DFT results

According to r²SCAN+rVV10, Ag(AsF6)2 (space group P-1, No. 2) has a specific isochoric heat capacity c_v at T = 298 K of 0.599 J g⁻¹ K⁻¹.
At the r2SCAN meta-GGA level, olivine-type Mn2SiSe4 shows a specific isochoric heat capacity c_v at T = 298 K of 0.358 J g⁻¹ K⁻¹.